When the gas-phase reaction NbCp(CO)4 → Nb(CO)4 + Cp is calculated with a collision-limit estimate on ωB97M(2)//PBE0-D3(BJ) with Lindemann falloff (remark: not checked against measurements), the log10 of an upper bound on the rate constant in s⁻¹ (300 °C, in 100 Pa of N2) is -24.6. When TS3 (aq.) of Ge-O hydrolysis in cluster Ge(OH)3-OGe(OH)3 modelling GeO2 under acid, H3O⁺ (2 further explicit waters, etchant at 1 mol/L, associative path; at this point: Ge-O breaks and H transfer) is calculated with B3LYP-D4/C-PCM, the Ge-O distance (bond to the leaving group) is 2.238 Å and the magnitude of the imaginary frequency is 347 cm-1. When a C atom (bonded to O and Mo; one of 3 alike) of intact adsorbed Mo(CO)6 on bare TiSi2 (001) substrate (C54 phase) (surface coverage 0.64 nm⁻²) is calculated with r2SCAN ΔSCF on r2SCAN+rVV10 geometries (remark: not checked against measurements; the thin slab distorts; the surface is metastable, as it has a lower form; at best metastable, as a reacted form is lower), the core-level C 1s binding-energy shift (relative to C bonded to O and Mo in gaseous hexacarbonylmolybdenum, after adding the adsorbate-free surface's work function) is -3.55 eV, the initial-state part of the C 1s shift (relative to C bonded to O and Mo in gaseous hexacarbonylmolybdenum, after adding the adsorbate-free surface's work function) is -1.04 eV and the final-state (screening) part of the C 1s shift (relative to C bonded to O and Mo in gaseous hexacarbonylmolybdenum, after adding the adsorbate-free surface's work function) is -2.51 eV. When one impact of a neutral 25 eV Ar atom on β-Si3N4(0001) terminated by 6.0 NH2 and 6.0 NH per nm², dosed with 5.3 HCl per nm² (incident along the normal, on a line that passes 1.56 Å from Cl 2.5 Å above the top and 0.60 Å from H 0.7 Å above the top, slab at 0 K) is calculated with r2SCAN molecular dynamics (remark: not checked against measurements; a longer run might end differently; one trajectory, not a mean), the number of the slab's bonds left broken (between the atoms that remain, after relaxing) is 0.00 and the number of new bonds in the slab (between the atoms that remain, after relaxing) is 0.00. When an added oxygen atom in amorphous TaB2 (one simulation cell, top saddle of the lowest-energy percolating diffusion path, with Ta at 1.86 Å, Ta at 1.95 Å and B at 2.19 Å, ZPE neglected) is calculated with PBEsol on rescaled r2SCAN geometries (remark: not checked against measurements; one hop may have a higher saddle; for H in metallic glasses such barriers are mostly above the measured ones; a learned potential made the glass), the activation energy of permeation (per atom, from triplet O2 gas) is 1.21 eV and the activation energy of diffusion is 3.88 eV. When AlN (hexagonal, P63mc) with 2.78% C occupancy on the Al site (1.3×10²¹ cm⁻³) (periodic array of neutral dopants, undoped r2SCAN lattice, site symmetry m, no SOC) is calculated with HSE06 on r2SCAN geometries (remark: not checked against measurements), the calculated mean energy of the majority-spin C p level in the gap (above the valence band edge) is 2.80 eV, the calculated bottom of the majority-spin C p level in the gap (above the valence band edge) is 2.71 eV, the calculated top of the majority-spin C p level in the gap (above the valence band edge) is 2.86 eV, the filling of the majority-spin C p level in the gap is 100 % and the share on C of the majority-spin C p level in the gap is 50 %. We ran r²SCAN on Cd diffusing by the vacancy mechanism in Al1 Ir1 (Pm-3m, #221) (substitutional on the Al site, paired with V_Al) (remark: this method missed its lab check; the ideal crystal is unstable in this method) and found that its activation energy of diffusion at a fixed vacancy concentration is 2.49 eV. When interstitial K in FeSi-type RuSi (P213) (with the pure elements as reservoirs) is calculated with HSE (remark: an unsure finite-size correction; a lower state may be missing; the guest may have taken a host atom's site; not checked against measurements), the formation energy with Fermi level in mid gap is 11.90 eV, the most stable charge with Fermi level in mid gap is 0.00 e, the formation energy with Fermi level at valence band top (charge +1) is 11.63 eV and the formation energy with Fermi level at valence band top (charge 0) is 11.90 eV. When an ordered monolayer of the amine C18H39N (R-NH2 → RNH2*, R = octadecyl) on bare CoSi2(111), ending in a Si-Co-Si trilayer (3.28 × 10¹⁴ molecules/cm², 2 per cell) is calculated with r2SCAN+rVV10 on rev-vdW-DF2 geometries (remark: not checked against measurements), the reaction energy per molecule (from the uncoated surface and the gas, negative if favourable) is -2.42 eV and the work function of the uncoated surface is 5.34 eV. When an oxygen divacancy (V_O–V_O) in zircon-type ZrSiO4 (charge -1, spin 1/2, about C2 symmetry, nucleus: O with 1 Si at 1.61 Å and 2 Zr at 2.21 to 2.24 Å, 2.24 Å from the atom with the most spin, mean of 2 alike) is calculated with r2SCAN on HSE06 geometries (remark: this charge is never the stable one), the net spin on the atom (in its Voronoi cell) is 0.030 electrons. When the band of the Si-O stretch of OH bonded to Hf and Si (mixed with the torsion of OH bonded to Si; 2 modes per cell) at the reacting site before the step Hf-O-H* + Hf(NMe2)4 → Hf-O-Hf(NMe2)3* + HNMe2 (earlier: HfCl4 binds at O-H and loses Cl as HCl, then H2O replaces the grafted group's Cl with OH, releasing HCl (three times)) on (101) surface of α-cristobalite SiO2 with 4.9 Q³ silanols/nm² (1.6 nm² surface cell) is calculated with rev-vdW-DF2 (remark: not checked against measurements), the infrared intensity (per cell, field normal to the surface) is 41 km/mol. When the recoil ejection of N from the surface of GaN(0001) partially Cl-terminated, 3 Cl to every 4 top-layer Ga (12.44 eV N recoil perpendicular to and away from the surface, site 2.76 Å below the outermost atom, 4 N–Ga surface bonds, cell area 1.05 nm², 0 K, one run) is calculated with r2SCAN molecular dynamics, the gain in potential energy (at 4.2 fs) is 1.42 eV, the gain in potential energy (at 8.77 fs) is 3.60 eV, the gain in potential energy (at 13.06 fs) is 5.56 eV, the gain in potential energy (at 19.04 fs) is 7.34 eV, the gain in potential energy (at 26.53 fs) is 8.61 eV and the gain in potential energy (at 36.09 fs) is 9.17 eV. When Ni substituting for Cu at the Σ5 (310)[001] symmetric tilt grain boundary in θ-CuAl2 (A = 0.91 nm² per solute) is calculated with RPBE (remark: not checked against measurements), the Rice-Wang change in the work of separation per solute atom (negative if embrittling) (solute at its most stable site on either fracture surface) is 0.02 eV. When a pair of substitutional copper (replacing ruthenium) and interstitial carbon atoms in ruthenium metal (P63/mmc, #194) (supercell of 96 sites, pair distance 1.96 Å, 4 shared host neighbours, C with 5 neighbouring Ru) is calculated with r²SCAN (remark: not checked against measurements), the binding energy (positive if they attract) is 0.205 eV. We ran r2SCAN + transition-state theory with a kT/h prefactor on an unsaturated bond on a Si atom bonded to three other Si atoms, close to the interface of HfO2 on Si(001) (0.7 Å into the Si from interface 2, the lower (001) face of Si against HfO2, total charge 0, reaction: Si-H + H2O → Si-OH + H2) (remark: one path at one site in one model; an end point may not be fully relaxed; more than one step, with one saddle converged; not checked against measurements) and found that its log10 of the zero-point-corrected forward rate per second (at 125 °C) is 3.6 and its log10 of the zero-point-corrected forward rate per second (at 400 °C) is 7.6. When an O atom (in C11H10Co2O5; bonded to C; O-C 1.16 Å; one of 4 alike) of the adsorbed product of the step CCTBA → CO* + C11H10Co2O5* (CCTBA dissociates at its Co-C bond) on uncovered (111) face of copper (surface coverage 1.14 nm⁻²) is calculated with PBEsol ΔSCF on r2SCAN+rVV10 geometries (remark: its lab check passed, but had no case like this; the product may have lower forms), the core-level O 1s binding energy (from the Fermi level, calibrated to one measured line) is 531.92 eV.